LiAlMo2O8 (P-1), electrons by r2SCAN + spin-orbit coupling (remark: The electrons are so heavy that they may hop rather than move in bands, which the calculation assumes) → thermopower at 600 K for a doping level of 1e+18 cm⁻³ -800 μV K⁻¹, thermopower at 600 K for a doping level of 1e+19 cm⁻³ -602 μV K⁻¹, thermopower at 600 K for a doping level of 1e+20 cm⁻³ -404 μV K⁻¹, thermopower at 600 K for a doping level of 1e+21 cm⁻³ -207 μV K⁻¹
cubic Dy2O3, p-type carriers by r2SCAN + spin-orbit coupling (remark: The holes are so heavy that they may hop rather than move in bands, which the calculation assumes) → thermopower at 600 K for a doping level of 1e+18 cm⁻³ 809 μV K⁻¹, thermopower at 600 K for a doping level of 1e+19 cm⁻³ 610 μV K⁻¹, thermopower at 600 K for a doping level of 1e+20 cm⁻³ 412 μV K⁻¹, thermopower at 600 K for a doping level of 1e+21 cm⁻³ 214 μV K⁻¹
SrGaAlS4 (P4/nbm), electrons by HSE06 + spin-orbit coupling → thermopower at 600 K for a doping level of 1e+18 cm⁻³ -470 μV K⁻¹, thermopower at 600 K for a doping level of 1e+19 cm⁻³ -276 μV K⁻¹, thermopower at 600 K for a doping level of 1e+20 cm⁻³ -111 μV K⁻¹
CaMgO2 (Pnma), free carriers (electrons) by HSE06 + spin-orbit coupling → thermopower at 600 K for a doping level of 1e+18 cm⁻³ -473 μV K⁻¹, thermopower at 600 K for a doping level of 1e+19 cm⁻³ -279 μV K⁻¹, thermopower at 600 K for a doping level of 1e+20 cm⁻³ -113 μV K⁻¹